DFT results

monoclinic AlIn3P2Sb2 (space group Cm, #8) by r²SCAN+SOC => heat of formation -0.31 eV/atom
HgZnSTe (space group I212121) by vdW-DF3-opt2 => heat of formation -0.36 eV/atom
tetragonal AgGa2PTe2 (space group I-4m2, #119) by DFT (PBEsol) => heat of formation -0.22 eV/atom
cubic Cu4HfZn (space group F-43m, #216) by DFT-LDA (remark: doubtful: it includes the strain energy of another functional's geometry) => heat of formation -0.16 eV/atom
monoclinic Mg3S2Se4Zn3 (space group Cm, #8) by SevenNet-l3i5 (machine-learned potential) => heat of formation -1.02 eV/atom
hexagonal Ag3Rh (space group P6_3/mmc, #194) by PET-OMat-S (machine-learned potential) => heat of formation 0.20 eV/atom
triclinic ClF3Pt2Te2 (space group P1, #1) by r²SCAN+rVV10 => heat of formation -1.13 eV/atom
orthorhombic AlTa3Zr2 (space group Cmmm, #65) by DFT (PBEsol) => heat of formation 0.00 eV/atom